Computed values

According to HSE06 ΔSCF on r2SCAN+rVV10 geometries, a surface Hf atom (bonded to 6 O, and to Cl of the adsorbate; 1.2 Å below the adsorbate-free surface's top heavy atom; one of 2 alike) beside reacted BCl3 (split into BCl2 (on Hf and O) and Cl (on Hf)) on bare m-HfO2(001) surface (coverage 0.95 per nm²) (remark: its lab check passed, but had no case like this; the surface is metastable, as it has a lower form; its calibration, in a metal, may not carry over; other products may be lower; less sure for a transition metal in a compound) has a Hf 4f7/2 core-electron binding energy (CEBE) from the adsorbate-free substrate's vacuum level on a scale anchored to one measured line of 22.19 eV.